fcc iridium (space group Fm-3m), -1.5% uniaxial strain along [111]
functional: DFT-PBEsol
ρ_0λ within the basal plane: 3.638 10⁻¹⁶ Ω m²
ρλ along the c-axis: 3.808 10⁻¹⁶ Ω m²
energy relative to the unstrained structure: 6.635 meV/atom
uniaxial stress (tension positive): -10.34 GPa

Hf1 Ir2 Ti1 (space group P4/mmm), on the lattice of ScHfIr2
functional: DFT-PBEsol
ρ_0λ within the basal plane: 11.74 10⁻¹⁶ Ω m²
ρλ along the c-axis: 8.015 10⁻¹⁶ Ω m²

As1 Hf1 P1 (space group P4/nmm)
functional: DFT-PBEsol
ρ_0λ within the basal plane: 11.02 10⁻¹⁶ Ω m²
ρλ along the c-axis: 42.93 10⁻¹⁶ Ω m²
Poisson's ratio (Voigt–Reuss–Hill average): 0.308
aggregate compressional wave velocity V_P: 4.755 km/s
isotropic aggregate V_S: 2.507 km/s
Debye temperature from elastic wave velocities: 324.9 K

Au1 N1 Pt1 Sr2 (space group P4/mmm)
functional: DFT-PBEsol
ρ_0λ within the basal plane: 25.41 10⁻¹⁶ Ω m²
ρλ along the c-axis: 9.808 10⁻¹⁶ Ω m²
Poisson's ratio (Voigt–Reuss–Hill average): 0.287
aggregate compressional wave velocity V_P: 3.771 km/s
isotropic aggregate V_S: 2.061 km/s
Debye temperature from elastic wave velocities: 245.6 K

NbW3 (space group P4/mmm)
functional: DFT (r2SCAN)
ρ_0λ within the basal plane: 8.954 10⁻¹⁶ Ω m²
ρλ along the c-axis: 8.961 10⁻¹⁶ Ω m²

Al1 Cu1 V2 (space group P4/mmm)
functional: DFT-PBEsol
ρ_0λ within the basal plane: 6.496 10⁻¹⁶ Ω m²
ρλ along the c-axis: 18.62 10⁻¹⁶ Ω m²

vanadium phosphide (space group P63/mmc), started as wurtzite
functional: DFT (r2SCAN)
ρ_0λ within the basal plane: 21.40 10⁻¹⁶ Ω m²
ρλ along the c-axis: 9.742 10⁻¹⁶ Ω m²
ΔE relative to the NiAs-type structure: 344.1 meV/atom

Ca2 Cu1 (space group I4/mmm)
functional: DFT-PBEsol
ρ_0λ within the basal plane: 12.62 10⁻¹⁶ Ω m²
ρλ along the c-axis: 13.13 10⁻¹⁶ Ω m²
Poisson's ratio (Voigt–Reuss–Hill average): 0.272
aggregate compressional wave velocity V_P: 4.095 km/s
isotropic aggregate V_S: 2.292 km/s
Debye temperature from elastic wave velocities: 252.5 K

C2 Hf1 Mo1 W1 (space group R3m)
functional: DFT-PBEsol
ρ_0λ within the basal plane: 9.352 10⁻¹⁶ Ω m²
ρλ along the c-axis: 8.825 10⁻¹⁶ Ω m²
Poisson's ratio (Voigt–Reuss–Hill average): 0.297
aggregate compressional wave velocity V_P: 5.557 km/s
isotropic aggregate V_S: 2.988 km/s
Debye temperature from elastic wave velocities: 429.1 K

bcc tungsten, +1% uniaxial strain along [111], other dimensions held
functional: DFT-PBEsol
ρ_0λ within the basal plane: 7.978 10⁻¹⁶ Ω m²
ρλ along the c-axis: 8.136 10⁻¹⁶ Ω m²
energy relative to the unstrained structure: 2.417 meV/atom
uniaxial stress (tension positive): 4.879 GPa

Ca1 Pt2 Ti1 Y1 (space group I-4m2)
functional: DFT-PBEsol
ρ_0λ within the basal plane: 18.37 10⁻¹⁶ Ω m²
ρλ along the c-axis: 20.00 10⁻¹⁶ Ω m²
Poisson's ratio (Voigt–Reuss–Hill average): 0.389
aggregate compressional wave velocity V_P: 3.925 km/s
isotropic aggregate V_S: 1.673 km/s
Debye temperature from elastic wave velocities: 199.6 K

AuAg (space group I41/amd)
functional: DFT-PBEsol
ρ_0λ within the basal plane: 10.03 10⁻¹⁶ Ω m²
ρλ along the c-axis: 8.419 10⁻¹⁶ Ω m²